Crystal, Method, Remark, Reaction threshold energy from thermochemistry at 0 K [eV]
gas-phase dissociative ionization e⁻ + ZnEtBr → ZnEt + Br⁺ + 2 e⁻, CCSD(T)//ωB97X-D3(BJ), not checked against measurements, 15.81